* TaSiGe₂ (P3m1): PBE ΔH_f 0.61 eV/atom
* yttrium scandium indium nitride (YSc₂In₂N₅) (R3m), -1.5% biaxial strain in the (0001) plane: PBE strain along the (0001) plane normal 0.789 %